Calculated properties

NbFeSr2O6 in Fm-3m, #225, germanium atom occupying an iron lattice site, site fraction 1/4 | PBEsol (remark: doubtful) | substitution energy -1.03 eV
Rh3Ti in Pm-3m, #221, lead atom occupying a titanium lattice site, site fraction 1/8 | HSE06 | substitution energy 2.74 eV
α-PbO2-type SnO2, phosphorus atom occupying a tin lattice site, site fraction 1/8 | PET-OMat-S (machine-learned potential) | substitution energy 1.47 eV
Al2SrTe4 in P4/nbm, #125, lead atom occupying an aluminum lattice site (site 2 of 2), site fraction 1/8 | PBEsol | substitution energy 1.35 eV
VCs2Cl4Br2 in I4/mmm, #139, strontium atom occupying a cesium lattice site, site fraction 1/8 | vdW-DF (remark: doubtful: it includes the strain energy of another functional's geometry) | substitution energy -2.12 eV
Ti3PbO7 in P21/m, #11, antimony atom occupying a titanium lattice site (site 3 of 3), site fraction 1/12 | r2SCAN | substitution energy 6.90 eV
KBrF4 in I4/mcm, #140, cesium atom occupying a potassium lattice site, site fraction 1/4 | r2SCAN+D4 | substitution energy 0.17 eV
TiS2I2, antimony atom occupying a sulfur lattice site (site 1 of 2) in a sheet, site fraction 1/12 | HSE06 | substitution energy 1.51 eV
Sc2YO4 in Cmcm, #63, nitrogen atom occupying an oxygen lattice site (next to 2 Sc and 2 Y), site fraction 1/24 | LDA (remark: doubtful: it includes the strain energy of another functional's geometry) | substitution energy 2.39 eV
VTaC2 in P3, Nb substituting for Ta (site 3 of 3), 1 in 9 | r2SCAN+SOC | substitution energy 0.12 eV
ordered In0.5Al0.5P0.75As0.25 in Fmm2, #42, germanium atom occupying an arsenic lattice site, site fraction 1/4 | PBEsol | substitution energy 1.65 eV
Ti2Rh in I4/mmm, W substituting for Rh, 1 in 9 | r2SCAN+SOC | substitution energy 2.41 eV
B11 AgTi in P4/nmm, #129, tungsten atom occupying a silver lattice site, site fraction 1/16 | rMS-RPBEl (remark: doubtful: it includes the strain energy of another functional's geometry) | substitution energy 2.31 eV
damiaoite (In2Pt), hafnium atom occupying an indium lattice site, site fraction 1/16 | PBEsol (remark: doubtful) | substitution energy -0.53 eV
BiSb2Te3 in P-3m1, Se substituting for Te (next to 3 Sb), 1 in 24 | r2SCAN+rVV10 | substitution energy -0.12 eV
B2 RuV, antimony atom occupying a ruthenium lattice site, site fraction 1/16 | HSE06 | substitution energy 1.17 eV
U3H2O10 in P-1, #2, nitrogen atom occupying an oxygen lattice site (site 5 of 5), site fraction 1/20 | PBEsol | substitution energy 5.30 eV
Y8SiSe3S4 in R-3m, #166, iodine atom occupying a selenium lattice site, site fraction 1/6 | r2SCAN+SOC (remark: doubtful: it includes the strain energy of another functional's geometry) | substitution energy 2.54 eV
monoclinic fergusonite NbLuO4, selenium atom occupying an oxygen lattice site (3-fold site), site fraction 1/16 | SCAN+rVV10 (remark: doubtful: it includes the strain energy of another functional's geometry) | substitution energy 6.01 eV
ordered Ga0.625Al0.375P0.75As0.25 in Cm, #8, lead atom occupying an aluminum lattice site (next to 3 As and 1 P), site fraction 1/6 | PBEsol | substitution energy 2.25 eV
AlNiCoFe in F-43m, #216, manganese atom occupying a cobalt lattice site, site fraction 1/8 | LDA (remark: doubtful: it includes the strain energy of another functional's geometry) | substitution energy 0.59 eV
ordered Cd0.5Zn0.5Se0.5Te0.5 in I212121, #24, bismuth atom occupying a selenium lattice site (site 2 of 2), site fraction 1/8 | HSE06 (remark: doubtful: it includes the strain energy of another functional's geometry) | substitution energy 2.55 eV
Zr3CAs in Cmcm, P substituting for As, 1 in 6 | LDA (remark: doubtful: it includes the strain energy of another functional's geometry) | substitution energy -0.37 eV
A15 SnNb3 in Pm-3n, #223, bismuth atom occupying a tin lattice site, site fraction 1/8 | r2SCAN | substitution energy 0.73 eV